Measurements on Li2UO4 (α, Pnma) find a formation enthalpy of -463.31 kcal/mol (298 K, solution-reaction calorimetry). Calculations on lithium monouranate in Cmmm with DFT-PBEsol yield an E$_{form}$ of -2.64 eV per atom.
Calculations on chalcopyrite magnesium germanium diphosphide with DFT-PBEsol yield an E$_{form}$ of -0.29 eV per atom.
With DFT-r2SCAN, we obtain for ordered Ba$_{0.5}$Sr$_{0.5}$SeO$_4$ in P-3m1 a stiffness matrix element C33 of 72.85 GPa, a stiffness matrix element C44 of 23.50 GPa, a Hill-averaged Poisson ratio of 0.343, a polycrystalline longitudinal elastic wave velocity v$_l$ of 4.350 km s⁻¹, a S-wave velocity of the polycrystalline material of 2.129 km s⁻¹ and a Debye characteristic temperature from elastic data of 268.2 K.
With DFT-r2SCAN, we obtain for lithium titanium zirconium oxide (LiTiZr$_2$O$_6$) in I4/m a N(E) within ~0.2 eV of E$_F$ of 0.283 states/eV per atom.